| Compound | Symmetry | System | Method | Result | measured |
|---|---|---|---|---|---|
| MnSb3 | Im-3, #204 | (211)-oriented surface | r²SCAN | surface energy per unit area 0.5 J/m^2 | - |
| ScHfSn | P4/nmm, #129 | - | r2SCAN, from the Fermi surface | average Drude plasma frequency 2.82 eV | - |
| InSI | I41/a | (100) surface | r²SCAN | surface energy per unit area 0.0 J/m^2 | - |
| Cd5Se4S | I-4 | temperature: 300 | r2SCAN+rVV10 | r2SCAN Boltzmann-transport lattice thermal conductivity κl along the best-conducting direction at room temperature 6.17 W m-1 K-1; lattice contribution to the thermal conductivity at room temperature (directional average, single isotope per element, r2SCAN + BTE) 5.97 W m-1 K-1; relative weight of four-phonon processes in the scattering of heat-conducting phonons at room temperature from r2SCAN with van der Waals interactions 40.2 %; phonon mean free path at which the normalized cumulative κL reaches 0.5 (BTE with r2SCAN, T = 300 K) 171.3 nm; lattice thermal conductivity κa at room temperature from r2SCAN BTE calculations 6.17 W m-1 K-1; lattice thermal conductivity along the b axis at room temperature (BTE, r2SCAN) 6.17 W m-1 K-1 | - |
| Ni5GeAs | P4/mmm | - | r²SCAN | mean atomic volume 12 Å³ per atom | - |
| V2Mn3Ga | P-3m1, #164 | (11-20)-oriented surface | r²SCAN | work function 4.5 eV | - |
| 1T-titanium(IV) telluride | P-3m1, #164 | - | rev-vdW-DF2 | formation enthalpy -0.7 eV per atom | formation enthalpy = -50.9 kcal/mol |
| wurtzite-stannite Cu2CdGeS4 | Pmn21 | temperature: 300 | GGA-PBEsol | lattice thermal conductivity along the most conductive direction at room temperature from the Boltzmann transport equation with PBEsol 5.84 W m-1 K-1; average lattice thermal conductivity of the isotopically pure crystal at room temperature (BTE, PBEsol) 5.33 W m-1 K-1; proportion of heat-carrying phonon scattering caused by 4-phonon interactions at room temperature (Peierls-Boltzmann equation, DFT-PBEsol) 18.3 %; MFP above which phonons contribute half of κL at room temperature from the Boltzmann transport equation with PBEsol 161.9 nm; a-axis lattice thermal conductivity at room temperature (BTE, PBEsol) 5.84 W m-1 K-1; lattice thermal conductivity along the b axis at room temperature from the Boltzmann transport equation with PBEsol 4.55 W m-1 K-1 | - |